DFT results

## O interstitial near the amorphous Al2O3/bixbyite In2O3(001) interface, located 2.7 Å from interface 2 within a-Al2O3, at q = +2 bonded to 1 Al + 1 In + 1 O, at q = -2 bonded to 2 Al + 2 In
r2SCAN results
remark: one site in one model; a metastable level in HSE06; the glass itself may hold the carrier; not converged with the cell's size; its depth differs with its charge; the same calculation in HSE06 missed its lab check
ε(+2/+1) above E_V of bixbyite In2O3: 0.60 eV